3C-SiC (F-43m) with B on 3.7% of the Si sites (1.8×10²¹ cm⁻³), periodic array of neutral dopants, at the undoped r2SCAN lattice, no spin-orbit coupling / HSE06 on r2SCAN geometries (remark: not checked against measurements) / hole–dopant coupling strength (RMS matrix element × cell volume, Δk = 0.83 Å⁻¹, 0.26 eV from the VBM) 16 eV Å³
4H-SiC(0001) with each outermost Si atom capped by a single OH, reaction O-H* + MoF6 → O-MoF5* + HF, 0.98 nm² supercell / rev-vdW-DF2//r2SCAN+rVV10 (remark: r2SCAN+rVV10 missed its lab check on barriers; a higher saddle may lie on the way; an electron probably moves on adsorption; on the hexagonally stacked one of this polytype's two terraces) / reaction barrier from the adsorbed state 0.39 eV